| Compound | Case | Functional | Remark | Fermi-surface spectral weight of the unfolded band [%] | Proportion of the band's wavefunction weight on In sites at E = E_F [%] | Fraction of the band on the replaced host atom prior to doping, at the Fermi surface [%] |
|---|---|---|---|---|---|---|
| Si₃Ge (space group P-4m2) in which In replaces 0.521% of the Si atoms (1.9×10²⁰ cm⁻³) | ordered alloy, periodic array of neutral dopants, site beside 2 Si and 2 Ge, at the undoped r2SCAN lattice, site symmetry mm2, no spin-orbit coupling | DFT-r2SCAN | not checked against measurements; another form is close in energy, and other methods may prefer it | 63 | 5.2 | 0.3 |